Computed values

orthorhombic LaCuGa [#44], on the lattice of LaPdGa
functional: r²SCAN+SOC
computed Eg: 0.0 eV